First-principles data

Within PBEsol, the TiNbO$_4$ (110) surface [I4$_1$md] (7.1 Å thick film) is found to have a surface energy of 0.87 J/m2.
the Fe$_3$Si$_4$ (010) surface [C2/m] (9.0 Å thick film) was studied in HISS (remark: doubtful: it includes the strain energy of another functional's geometry), where its surface energy equals 1.52 J/m2.
the SrIrCuZn (11$\bar{2}$0) surface [R3m] (10.7 Å thick film) was studied in LDA (remark: doubtful: it includes the strain energy of another functional's geometry), where its surface energy equals 1.27 J/m2.
The (001) surface of Ca2WO5 [C2] (21.5 Å film) was studied in LDA (remark: doubtful: it includes the strain energy of another functional's geometry), where its surface energy equals 0.71 J/m2.
Within PBEsol, the Zr$_2$BN (100) surface [Cmcm] (8.3 Å thick film) is found to have a surface energy of 2.89 J/m2.
the HfPd$_4$Au$_4$ (001) surface [I4/mmm] (3.9 Å thick film) was studied in PET-OMat-S (machine-learned potential), where its surface energy equals 1.33 J/m2.
the WMoIrAg (010) surface [Pmm2] (11.2 Å thick film) was studied in PBEsol, where its surface energy equals 2.35 J/m2.
Within MEAM (force field), the Ni$_3$Cu (010) surface [C2/m] (7.4 Å thick film) is found to have a surface energy of 1.83 J/m2.
The (010) surface of Ag2SnSe3 [Cmc21] (11.0 Å film) was studied in r²SCAN+D3(BJ)-ATM, where its surface energy equals 0.32 J/m2.
Within optB86b-vdW, the Ti$_2$PdSi$_2$ (100) surface [P4/mbm] (9.3 Å thick film) (remark: doubtful: it includes the strain energy of another functional's geometry) is found to have a surface energy of 2.33 J/m2.
Within HSE06, the LiCl$_2$ (100) surface [P$\bar{1}$] (10.5 Å thick film) (remark: doubtful: it includes the strain energy of another functional's geometry) is found to have a surface energy of 0.10 J/m2.
The (111) surface plane of CdO (cadmium(II) oxide) [Pm$\bar{3}$n] (3.6 Å thick film) was studied in LDA (remark: doubtful: it includes the strain energy of another functional's geometry), where its surface energy equals 0.59 J/m2. In experiments on CdO (Fm-3m), the mean surface energy is 0.5 J/m² (rough surface enthalpy from heat of dissolution of powder, heat of solution calorimetry).
Within PBEsol, the TiV$_2$Ir (110) surface [Ama2] (9.8 Å thick film) is found to have a surface energy of 3.16 J/m2.
Within HSE06, the (001) surface of NiHfAs2 [Pnma] (13.0 Å film) (remark: doubtful: it includes the strain energy of another functional's geometry) is found to have a surface energy of 1.30 J/m2.
the FePt$_2$Zn (110) surface [P4/mmm] (3.9 Å thick film) was studied in r2SCAN, where its surface energy equals 2.00 J/m2.
Within PET-OMat-S (machine-learned potential), the Na$_2$TlAs (010) surface [P2$_1$/m] (9.1 Å thick film) is found to have a surface energy of 0.32 J/m2.
Within PBEsol, the Mg$_3$Pd$_4$Al$_2$ (11$\bar{2}$0) surface [P$\bar{3}$m1] (8.7 Å thick film) is found to have a surface energy of 1.28 J/m2.
Within PET-MAD-S 1.6 (machine-learned potential), the La$_2$Sc$_2$Bi$_2$P (100) surface [I4/mmm] (12.1 Å thick film) is found to have a surface energy of 0.85 J/m2.
Within PBEsol, the LiTl$_2$TiCl$_6$ (10$\bar{1}$0) surface [P$\bar{3}$m1] (5.9 Å thick film) is found to have a surface energy of 0.07 J/m2.
the HfNiAuAl (10$\bar{1}$0) surface [P$\bar{3}$m1] (11.0 Å thick film) was studied in HISS (remark: doubtful: it includes the strain energy of another functional's geometry), where its surface energy equals 2.36 J/m2.
The (10-10) surface of Ca3PtAl3Sn2 [P-62m] (6.3 Å film) was studied in r2SCAN, where its surface energy equals 0.95 J/m2.
Within PBEsol, the ReSeTe (001) surface [F$\bar{4}$3m] (5.1 Å thick film) is found to have a surface energy of 0.65 J/m2.
The (10$\bar{1}$0) surface plane of KN$_3$ (potassium azide) [R$\bar{3}$m] (10.7 Å thick film) was studied in LAK (remark: doubtful: it includes the strain energy of another functional's geometry), where its surface energy equals 0.37 J/m2.
Within r²SCAN+D3(BJ)-ATM, the (111) surface of Pd2P [Fm-3m] (9.8 Å film) is found to have a surface energy of 1.03 J/m2.